Simulation summary

| Compound | Space group | Case | Method | Result | measured |
|---|---|---|---|---|---|
| CsB2F7 | P21212 | - | GGA-PBE | mass density 2.58 g/cm3; energy relative to competing phases 3 meV per atom; atomization energy per atom 5.08 eV per atom | - |
| CsSnP | P63mc | - | optB86b-vdW | mass density 4.71 g/cm3 | - |
| VP2O7 | P21 | - | GGA-PBE | mass density 2.85 g/cm3; energy relative to competing phases 6 meV per atom; atomization energy per atom 5.61 eV per atom | - |
| Mn4FeIr3 | P4/mmm | - | r²SCAN | mass density 13.10 g/cm3; energy relative to competing phases 38 meV per atom; atomization energy per atom 5.22 eV per atom; total density of states (TDOS) at EF 0.62 per eV per atom | - |
| KCaF3 | R3c | - | r2SCAN+rVV10 | mass density 2.75 g/cm3; energy relative to competing phases 16 meV per atom; atomization energy per atom 4.90 eV per atom | KCaF3 (Pnma): density = 2.67 g/cm³ (single crystal, laser host, lightly Yb-doped) |
| RuP | P213 | no spin | r²SCAN | mass density 8.43 g/cm3; atomization energy per atom 5.23 eV per atom; total density of states (TDOS) at EF 0.039 per eV per atom | RuP (Pnma): density = 8.194 g/cm³ (x-ray) |
| InAs | P63/mmc | - | GGA-PBE | mass density 6.53 g/cm3; energy relative to competing phases 242 meV per atom; atomization energy per atom 2.64 eV per atom; total density of states (TDOS) at EF 0.43 per eV per atom | InAs (F-43m): cohesive energy = 130 kcal/mol, or 2.82 eV per atom; InAs (cubic, F-43m): density = 5.67 g/cm³ (298 K) |
| KAuS | Cmcm | - | r2SCAN+rVV10 | mass density 5.65 g/cm3; energy relative to competing phases -22 meV per atom; atomization energy per atom 3.45 eV per atom | - |
| BaCo3O6 | Cmcm | - | r²SCAN | mass density 5.41 g/cm3; energy relative to competing phases -39 meV per atom; atomization energy per atom 5.06 eV per atom; total density of states (TDOS) at EF 0.21 per eV per atom | - |
| Ca2InRuO6 | C2/m | - | r²SCAN | mass density 5.29 g/cm3; energy relative to competing phases 28 meV per atom; atomization energy per atom 5.20 eV per atom | - |
| K2Mn3V2O8(OH)2 | C2/m | - | r2SCAN+U | mass density 3.48 g/cm3 | - |
| ReRuBe2Si2 | P4mm | - | GGA-PBE | mass density 8.62 g/cm3; energy relative to competing phases 74 meV per atom; atomization energy per atom 5.57 eV per atom; total density of states (TDOS) at EF 0.57 per eV per atom | - |